## CuGa3Hf3 (#12), Ta_{Hf} (9-fold site), with 8.33% tantalum
r²SCAN+SOC results
electronic density of states near the Fermi level (within about 0.4 eV): 0.516 states/eV per atom

## Au2Ba5Ga (#69)
AM05 results
electronic density of states near the Fermi level (within about 0.4 eV): 1.038 states/eV per atom